Simulation summary

M05-2X predicts that PbCd5S6 (R3) has a theoretical band gap E_g of 3.8 eV.
HSE06 hybrid DFT predicts that Mg6In2O (P4/mmm) has a theoretical band gap E_g of 0.0 eV.